Compound & Space group & Functional & Remark & Energy relative to the composition-weighted average of Ca$_3$SiO and Ca$_3$GeO in their Imma forms [meV/atom] \\
\hline
Ca12SiGe3O4 & Pmm2 & rSCAN & doubtful: it includes the strain energy of another functional's geometry & -0.055 \\